Calculated properties

compound, symmetry, functional, remark, energy of mixing from Ge4SeTe3 and Ge4SeS3 in the Pm structure [meV/atom]
Ge4SeTeS2, Pm, GGA-PBEsol, -, 28.74
Ge8Se2TeS5, Cm, HSE06, doubtful: it includes the strain energy of another functional's geometry, -24.75